DFT results

crystal, symmetry, system, theory, interatomic distance of the most elongated Nb-Al neighbor pair at 0% applied biaxial strain [angstrom], interatomic distance of the most elongated Nb-Al neighbor pair at 0.8% applied biaxial strain [angstrom], interatomic distance of the most elongated Nb-Al neighbor pair at 2% applied biaxial strain [angstrom], interatomic distance of the most elongated Nb-Al neighbor pair at 4% applied biaxial strain [angstrom], interatomic distance of the most elongated Nb-Al neighbor pair at 6% applied biaxial strain [angstrom], interatomic distance of the most elongated Nb-Al neighbor pair at 8% applied biaxial strain [angstrom]
niobium trialuminide (NbAl3), I4/mmm, "D0₂₂, isotropic in-plane tension of (001), free to relax along the normal", r2SCAN, 2.710, 2.731, 2.764, 2.818, 2.872, 2.926